NbAu2 (Cmmm); GGA-PBEsol; D(E) averaged from about 0.4 eV below to about 0.4 eV above E_F: 0.360 states/eV per atom; arithmetic mean of the Voigt and Reuss shear moduli: 77.29 GPa; Young's modulus E in the Hill approximation: 206.3 GPa; ν_H: 0.335; polycrystalline longitudinal sound velocity: 4.406 km s⁻¹; S-wave velocity of the polycrystalline material: 2.197 km s⁻¹
Sb2S2Se (C2/m), P on the S site (3-fold site), 1 out of 12; HSE06+D3(BJ) (remark: doubtful: it includes the strain energy of another functional's geometry); substitution energy: 1.69 eV
(001)-oriented SrMg2Rh surface (Cmcm), 4.0 Å thick; HSE06 hybrid DFT; D(E) averaged from about 0.2 eV below to about 0.2 eV above E_F: 0.389 states/eV per atom
Y4CoNi3Sn2 (Cm); GGA-PBEsol; enthalpy of formation: -0.58 eV atom⁻¹
(010)-oriented VNiGe surface (P21/m), 4.0 Å thick; DFT-LDA; electron work function: 4.80 eV
MgRuAs (Pnma), neutral Mg-on-Ru antisite, 24-atom cell, chemical potentials of the pure elements; HSE06 hybrid DFT (remark: doubtful: it includes the strain energy of another functional's geometry); defect formation energy: 1.02 eV
Ni9ZnSb2 (P4/mmm), Sn substituting for Zn, 1 in 4; r2SCAN meta-GGA; cell parameter a: 3.661 Å; length of lattice vector c: 10.89 Å; average nearest-neighbor distance at the 12-coordinate dopant site: 2.591 Å; relative change in mean atomic volume: 0.986 %
ordered W0.75Mo0.25STe, two-dimensional structure; GGA-PBEsol; EA: 3.71 eV
Ga6NP2As3 (C2), neutral As interstitial, 36-atom cell, from the pure elements; MACE-MPA-0 (machine-learned potential); defect formation energy: 1.88 eV
HfNiSi2 (P4/nmm), Zn on the Ni site, 1 out of 8; GGA-PBEsol; substitution energy: 0.98 eV
ordered PbS0.125Se0.875 (Pmmm), neutral missing Pb atom (site 4 of 4), 32-atom cell, chemical potentials of the pure elements; GGA-PBEsol (remark: doubtful); defect formation energy: 1.96 eV
U3O8 (Cmcm); PBEsol0; calculated HOMO-LUMO gap: 2.934 eV; max. atomic spin moment m_s: 0.865 μ_B
(010)-oriented Rb2Cd2OSe2 surface (C2/m), 6.4 Å thick; HSE06 hybrid DFT; EA: 2.61 eV
HfZrCoAs, slab model of the (100) surface, slab thickness of about 10 Å, surface indexed in the ordered cell; HSE06 hybrid DFT; calculated bandgap: 0.00 eV
CuAl2-type Ta2Ni, Li on the Ni site, with 12.5% lithium; r2SCAN meta-GGA; cell parameter a: 6.192 Å; length of lattice vector c: 4.847 Å; average nearest-neighbor distance at the 10-coordinate dopant site: 2.606 Å; relative change in mean atomic volume: 0.233 %
L21 Co2FeSi, Zn on the Fe site, 1 out of 8; vdW-DF2; D(E) averaged from about 0.4 eV below to about 0.4 eV above E_F: 1.066 states/eV per atom; spin polarization ratio near the Fermi energy: -62.72 %; net spin magnetization integrated over the cell: 39.34 μ_B; max. atomic spin moment m_s: 2.779 μ_B
MgTi2Ir2 (P4/mbm); r2SCAN+SOC (remark: doubtful: it includes the strain energy of another functional's geometry); enthalpy of formation: -0.74 eV atom⁻¹
(10-10)-oriented Sc3AsS2 surface (P-3m1), 9.6 Å thick; r2SCAN+SOC; electron work function: 3.62 eV
TiIrO4, slab model of the (110) surface, ~9 Å thick ({100} of the parent tetragonal lattice), outermost O replaced by Se; HSE12s; electron work function: 5.59 eV
La2Y4Sn3O2 (I4/mmm), neutral missing O atom, 33-atom simulation cell; r2SCAN+D3(BJ)-ATM (remark: doubtful: the average over energy may be far from the value at the Fermi level itself, and can even change the other way); D(E) averaged from about 0.4 eV below to about 0.4 eV above E_F: 0.591 states/eV per atom
Ba3Sn2BiO9 (P-3m1), neutral Bi-on-Sn antisite, 30-atom cell, from the pure elements; r2SCAN meta-GGA; defect formation energy: 2.55 eV
Pt2Cu5Zn (Pbam), neutral missing Zn atom, 32-atom simulation cell; r2SCAN meta-GGA; mean outward displacement of first-shell atoms from the defect site: -0.034 Å; largest displacement magnitude among host-lattice atoms: 0.059 Å
Ba2SiGeTe6 (P1); GGA-PBEsol; density ρ: 5.372 g/cm^3; average distance from each atom to its closest neighbor: 2.724 Å; cell parameter a: 5.673 Å; lattice parameter b: 7.802 Å; length of lattice vector c: 8.091 Å; mean interatomic distance between silicon and its 4 nearest neighbouring atoms: 2.527 Å
(110)-oriented TiRhAs surface (F-43m), 4.1 Å thick; r2SCAN meta-GGA; calculated bandgap: 0.43 eV
MoSeTe (P63mc), two-dimensional structure, 2 monolayers; rev-vdW-DF2 (remark: doubtful); conduction-band effective mass: 0.65 m₀
(100)-oriented BaAg2Bi2 surface (P4/nmm), 4.9 Å thick; HSE06 hybrid DFT; electron work function: 3.42 eV
Li2RaSnSe4 (I-42m); SCAN (remark: doubtful: it includes the strain energy of another functional's geometry); enthalpy of formation: -1.31 eV atom⁻¹
Ba2NiP (R3m), neutral missing Ba atom (site 2 of 2), 28-atom cell, chemical potentials of the pure elements; HSE06 hybrid DFT (remark: doubtful: it includes the strain energy of another functional's geometry); defect formation energy: 1.85 eV
Hf3ZrBi2As2 (P3m1); PET-OMat-S (machine-learned potential); elastic modulus C44: 82.88 GPa; ν_H: 0.294; polycrystalline longitudinal sound velocity: 3.953 km s⁻¹; S-wave velocity of the polycrystalline material: 2.136 km s⁻¹; Debye temperature from elastic constants: 249.7 K
(101)-oriented RhPd5 surface (P4/mmm), 5.3 Å thick; r2SCAN meta-GGA; D(E) averaged from about 0.2 eV below to about 0.2 eV above E_F: 1.967 states/eV per atom
ordered CdSe0.5Te0.5 (P4/nmm); HSE06 hybrid DFT; D(E) averaged from about 0.2 eV below to about 0.2 eV above E_F: 0.129 states/eV per atom
LaCoC (P42/mmc), neutral H in an interstitial position, 24-atom simulation cell; DFT-LDA; D(E) averaged from about 0.4 eV below to about 0.4 eV above E_F: 0.699 states/eV per atom